First-principles data

At the r2SCAN+rVV10 level, C20H26Cl6N6O4Pu (P-1, No. 2) shows an electrons per atom (filled shells, Pu 5f) of 5.0, a band centre from the valence band top (filled shells, Pu 5f) of -1.92 eV, an electrons per atom (filled shells, C 2p) of 2.6, a band centre from the valence band top (filled shells, C 2p) of -5.91 eV, an electrons per atom (filled shells, O 2p) of 4.6 and a band centre from the valence band top (filled shells, O 2p) of -4.37 eV.
According to r2SCAN+rVV10, C14H16O3 (P2_1/m, No. 11) has a volume of 8.6 Å³/atom.